formula & system & functional & calculated maximum bandgap in the neighbourhood of the Fermi energy [eV] & calculated energy of the lowest unoccupied state relative to the highest occupied state [eV] \\
\hline
BiSbTe$_3$ & substitutional As impurity at the Te site (As$_{Te}$) (next to 2 Bi and 4 Sb) in a sheet, 16.7% As & r²SCAN & 0.709 & 0.000 \\